Compound & Space group & Theory & Remark & Mixing enthalpy with respect to P63/mmc BaAuSn and P63/mmc SrAuSn [meV atom⁻¹] \\
\hline
BaSrAu$_2$Sn$_2$ & Imm2 & vdW-DF2 & doubtful: it includes the strain energy of another functional's geometry & 9.002 \\